{"formula": "single gas-phase pair of neutral K and Co atoms", "case": "screened-to-unscreened ratio of the internuclear potential, for the lowest state found", "xc": "scalar-relativistic r²SCAN", "remark": "not checked against measurements", "ratio of the interatomic potential to the unscreened nuclear Coulomb repulsion at 0.5 Å": 0.0664, "ratio of the interatomic potential to the unscreened nuclear Coulomb repulsion at 0.6 Å": 0.0430, "ratio of the interatomic potential to the unscreened nuclear Coulomb repulsion at 0.7 Å": 0.0272}
{"formula": "bare Mo(110)", "case": "surface Mo atom (bonded to H and 10 Mo, and to Si of the adsorbate; 0.1 Å above the adsorbate-free surface's top heavy atom; one of 2 alike) beside intact adsorbed SiH3(NiPr2), coverage 0.89 per nm²", "xc": "PBEsol ΔSCF on r²SCAN+rVV10 geometries", "remark": "its lab check passed, but had no case like this; at best metastable, as a reacted form is lower", "Mo 3d5/2 binding energy (referenced to the Fermi level, calibrated to one measured line) [eV]": 227.63, "Mo 3d5/2 relative binding energy (substrate line set to zero) [eV]": -0.27}
{"formula": "protolytic elimination of HF from GaF₃ + HCOOH to form Ga(HCOO)F₂ in the gas phase", "xc": "transition-state theory with Eckart tunneling on PBE0-D3(BJ)//ωB97X-D3(BJ)", "remark": "the same calculation in ωB97M-V missed its lab check on rates; in ωB97M-V at 300 °C it's limited by collisions, so only an upper bound; overstated, as the saddle lies below the reactants", "log10 of the high-pressure-limit rate constant (cm³ molecule⁻¹ s⁻¹) at 100 °C": -9.4, "log10 of the high-pressure-limit rate constant (cm³ molecule⁻¹ s⁻¹) at 200 °C": -9.4, "log10 of the high-pressure-limit rate constant (cm³ molecule⁻¹ s⁻¹) at 300 °C": -9.5, "log10 of the high-pressure-limit rate constant (cm³ molecule⁻¹ s⁻¹) at 400 °C": -9.8}
{"formula": "zinc blende InP", "sg": "F4̄3m", "case": "Ge_P, lowest-energy configuration for each charge state", "xc": "DFT-HSE06", "V_rel (q = 0) [Å^3]": 7.9, "formation energy sensitivity to equibiaxial tensile strain in the (001) plane for the defect with charge 0, ∂E_form/∂ε [meV/%]": -32, "minimum ∂E_form/∂ε over orientations, uniaxial tension along [110] with lateral relaxation, charge state 0 [meV/%]": -33, "strain derivative of the defect formation energy for uniaxial stress along [110] (tensile strain positive), charge state 0, maximum over defect orientations [meV/%]": 1}
{"formula": "a-InGaZnO₄", "case": "Zn atom (bonded to 4 O; 3.32 Å from the defect) at an O vacancy holding one H (charge +1; as H on metal; the missing O was bonded to 1 In and 3 Zn; nearest metals Zn at 1.9 Å, Zn at 2.0 Å, In at 2.0 Å, Zn at 2.8 Å and Zn at 3.3 Å)", "xc": "LAK on r²SCAN geometries", "remark": "such values missed their lab check; a learned potential made the glass; includes a lasting rearrangement of the glass", "⁶⁷Zn C_Q [MHz]": 29.8}
{"formula": "gas-phase dissociation iBu⁺ (rearranged) → CH3CH(CH)CH3 + H⁺", "case": "parent molecule: isobutyl radical", "xc": "ωB97M-V//ωB97X-D3(BJ)", "remark": "not checked against measurements", "energy of dissociation at 0 K [eV]": 11.71}
{"formula": "amorphous SiO2 with 4.1 OH per nm²", "case": "surface O atom (bonded to Si, and to C of the adsorbate; 2.1 Å below the adsorbate-free surface's top heavy atom) beside reacted acetone (inserted into a surface Si-O bond), coverage 0.69 per nm²", "xc": "r²SCAN on r²SCAN+rVV10 geometries", "remark": "one small patch, and a learned potential made the glass; the surface is metastable, as it has a lower form; other products may be lower", "atoms-in-molecules (AIM) charge on O in the ground state [e]": -1.41, "final-state Bader charge of O, including the core-hole charge [e]": -0.80}
{"formula": "dissociation of adsorbed cyclo[CH(SiCl₃)CHCHCHCH] into adsorbed Cp and SiCl₃ on the Si-terminated (101̄1) surface of hexagonal MoSi₂", "xc": "optB88-vdW//rev-vdW-DF2", "remark": "the same calculation in rev-vdW-DF2 missed its lab check", "forward activation barrier from the adsorbed reactant [eV]": 1.82, "apparent activation barrier, referenced to the gas-phase reactant [eV]": 0.38}
{"formula": "unimolecular decomposition CClBr₂I⁻ → Cl + CBr₂I⁻ in vacuum", "xc": "ωB97M-V//ωB97X-D3(BJ)", "remark": "not checked against measurements", "energy of dissociation at 0 K [eV]": 2.38}
{"formula": "non-crystalline In-Zn oxide of metal composition In:Zn = 1:1", "case": "O atom (bonded to 2 In and 2 Zn; 2.65 Å from the defect) at an O vacancy holding one H (charge -1; as H on metal; the missing O was bonded to 2 In and 1 Zn; nearest metals In at 1.6 Å, In at 1.8 Å, Zn at 2.3 Å, In at 3.2 Å and In at 3.3 Å)", "xc": "LAK on r²SCAN geometries", "remark": "such values missed their lab check; a learned potential made the glass; the structure isn't a minimum in HSE06; it may ionize in a larger cell; metals trap two of the electrons, and in HSE06 such forms are almost never as stable as charge +1", "¹⁷O C_Q [MHz]": -1.05}
{"formula": "monoclinic Ga₂O₃", "case": "C_O-Gaᵢ, charge +3, on the Ga site with 4 O at 1.84 to 1.87 Å and the O site with 3 Ga at 1.84 to 1.94 Å, atom: Ga with 3 O at 1.80 to 2.00 Å and 1 C at 1.91 Å, part of the defect", "xc": "r²SCAN ΔSCF", "remark": "such values missed their lab check, which had only other elements", "Ga 2p core-level shift with respect to the site-averaged pristine bulk value [eV]": 1.02, "initial-state Ga 2p binding-energy shift with respect to the Ga site average in the pristine crystal [eV]": 1.43, "final-state contribution to the Ga 2p core-level shift relative to the average over Ga sites in the perfect crystal [eV]": -0.41}
{"formula": "reaction Pt(MeCp)(CH3)* → Pt(MeCp)* + CH3* on Pt(111)", "xc": "rev-vdW-DF2", "Pt-C bond length in the transition state (breaking bond) [Å]": 2.16, "magnitude of the TS imaginary frequency with the slab atoms held fixed [1/cm]": 236, "transition-state net Bader charge of the adsorbate [e]": 0.14, "E_ZPE(TS) − E_ZPE(IS) [eV]": -0.07}